Simulation summary

[r²SCAN+rVV10] Ba2ZnP2 [Cmc21]: distance to the next valence band = 0.41 eV